According to DFT-r2SCAN, the (100) facet of SiHfO$_{4}$ [P4/nbm] (5.0 Å film) has an electron affinity of 2.68 eV.